Computed values

[r2SCAN] tetragonal Mg₃Ag₁₂Ga (space group P4/mmm): ΔEf = -0.1 eV per atom
[r2SCAN] MnFe3As4 (space group Pm): ΔEf = -0.2 eV per atom